| Formula | Symmetry | Case | Functional | Remark | Bulk modulus K [GPa] | observed |
|---|---|---|---|---|---|---|
| Mg3BN3 | P4/mmm | - | r²SCAN | - | 127 | - |
| Ti2SbBi | R-3m | - | r²SCAN | - | 87 | - |
| O4 Si1 Ti1 | Cmmm | - | rigid-ion Morse (force field) | - | 268 | - |
| B1 Fe2 Pd1 | Cmcm | - | PET-OMat-S (machine-learned potential) | - | 180 | - |
| FeIr3 | I4/mmm | - | PBEsol | - | 297 | - |
| Ba1 Ga2 Ir1 Pt1 | I4̄m2 | - | MACE-MPA-0 (machine-learned potential) | - | 68 | - |
| Cd1 Rb2 Sn1 Te4 | I4̄2m | - | r²SCAN | - | 17 | - |
| In4 La2 Pb2 Rh1 | I4/mmm | at the lattice parameters of La₂RhIn₄Ge₂ | r²SCAN | - | 103 | - |
| MgCdSTe | R3m | - | PET-MAD-S 1.6 (machine-learned potential) | - | 45 | - |
| Li3 Ti5 | P4/mmm | - | r²SCAN | - | 47 | - |
| Ba1 Bi4 Br2 O6 | I4/mmm | - | rVV10 | - | 46 | - |
| Cd1 Ge1 Pb2 Te4 | Cmmm | - | PET-OMat-S (machine-learned potential) | - | 41 | - |
| MgCrMn2B4 | Pmmm | - | r²SCAN | - | 198 | - |
| MoPt5Cu4 | P4/mmm | - | EAM (force field) | - | 195 | - |
| Ni1 Ta8 | I4/mmm | - | MACE-MPA-0 (machine-learned potential) | - | 204 | - |
| Ba1 Ca1 Se3 Zn1 | P1 | ordering with P1 symmetry, 67% of pairs unlike | MACE-MPA-0 (machine-learned potential) | - | 27 | - |
| In3 K1 Sb2 Te2 | P4̄m2 | - | PET-MAD-S 1.6 (machine-learned potential) | doubtful: the cell is unstable against strain in DFT | 29 | - |
| Cd1 Se2 Zn1 | R3m | - | PBEsol | - | 57 | - |
| Co6 Pt1 Rh1 | P6̄m2 | - | PBEsol | - | 245 | - |
| B1 Ga1 V2 | P6₃/mmc | - | HSE06 | - | 178 | - |
| fcc Li | - | - | r2SCAN+D3(BJ) | - | 14 | Li (bcc, Im-3m): bulk modulus 11.6 GPa (298 K) |
| As2 Cs1 Li4 Rb1 | Pmm2 | - | PBEsol | - | 20 | - |
| Cd1 Co7 O8 | P3m1 | - | MACE-MPA-0 (machine-learned potential) | not the ground state | 148 | - |
| Au2 Ni1 Sn4 | R3̄m | - | PBEsol | - | 90 | - |
| As2 Ce1 Co1 | P4/nmm | - | PET-OMat-S (machine-learned potential) | - | 86 | - |
| Ni6 Si1 Ti1 | P4/mmm | - | PET-OMat-S (machine-learned potential) | - | 204 | - |
| Ag4 Hf1 Zr1 | Immm | - | MACE-MPA-0 (machine-learned potential) | - | 105 | - |
| Mo1 Nb1 | Pm3̄m | - | HSE06 | - | 235 | - |
| In1 Rh4 Sc2 Zn1 | R3̄m | - | PBEsol | - | 170 | - |
| Ag1 Ca1 La1 | I4mm | at the lattice parameters of CaLaZn | SevenNet-l3i5 (machine-learned potential) | - | 34 | - |
| Se4 Si1 Zr1 | I4₁/amd | - | HSE06 | - | 72 | - |
| Al2 Ca2 S5 | P3̄m1 | - | rev-vdW-DF2 | - | 43 | - |